Q: What does GGA-PBEsol give for a sheet of GeBiSbTe4 (+2% biaxial strain in its plane) (remark: doubtful)?
A: The ionization potential (IP) is 4.80 eV.

Q: What does HSE06@PBE give for Ga4TeSeS2 (P3m1) ((0001) biaxial strain, ε = -0.8%)?
A: The calculated band gap is 1.04 eV.

Task: estimate the PBE+D4 result for BaBiO2Cl (Cmcm) ((001) biaxial strain, ε = +2%).
Answer: electron effective mass 0.86 mₑ

Task: estimate the GGA-PBEsol result for AlB2-type CaSi2 (P6/mmm).
Answer: near-Fermi-level density of states (DOS, window half-width ≈ 0.2 eV) 0.509 states/eV per atom, mean carrier speed at the Fermi energy 6.624 10⁵ m/s and ΔE (vs. R-3m phase) 56.55 meV atom⁻¹

Q: What does SevenNet-0 (machine-learned potential) give for InBa2NbO6 (P4/mmm)?
A: The softest optical mode frequency at q = 0 (negative if unstable) is -201.9 cm^-1.

Q: What does PET-OMat-S (machine-learned potential) give for WMo2Ni2 (C2/m) (uniaxially strained by -1% along [100])?
A: The atomic volume is 13.8 Å3/atom.

Q: What does PBE+D3 give for Ca3SSe2 (P-6m2)?
A: The C33 is 117.0 GPa and the C44 is 30.80 GPa.

Q: What does GGA-PBEsol give for MgTiGeO5 (Amm2) ((010) in-plane biaxial strain of +2.4%, no out-of-plane cell relaxation)?
A: The electron effective mass is 0.98 mₑ.

Q: What does MACE-MPA-0 (machine-learned potential) give for TiTaS4 (Cmmm)?
A: The atomic volume is 20.0 Å3/atom.

Task: estimate the GGA-PBE result for Ni2PI (R-3m).
Answer: near-Fermi-level density of states (DOS, window half-width ≈ 0.2 eV) 0.760 states/eV per atom and mean carrier speed at the Fermi energy 3.500 10⁵ m/s

Q: What does PBE0@PBE give for Ca2AlAsO6 (Fm-3m) (at 6 GPa)?
A: The calculated band gap is 5.11 eV.

Q: What does PET-OMat-S (machine-learned potential) give for YInSc8Ga2N12 (C2/m)?
A: The formation energy from the elements is -1.39 eV/atom.

Q: What does DFT-LDA give for NbMo2S3Se3 (P3m1)?
A: The near-Fermi-level density of states (DOS, window half-width ≈ 0.2 eV) is 0.293 states/eV per atom.

Q: What does rigid-ion Morse (force field) give for Al2O3 (Pna21) (+4.5% shear strain between [001] and [010])?
A: The elastic strain energy is 5.861 meV atom⁻¹ and the σ_shear is 4.793 GPa.

Q: What does r2SCAN meta-GGA give for YScO3 (R-3c) (at 6 GPa)?
A: The atomic volume is 12.1 Å3/atom.

Task: estimate the TPSS result for In3AlP2As2 (R3m) (lattice parameters set to Ga3AlP2As2 values).
Answer: electron effective mass 0.33 mₑ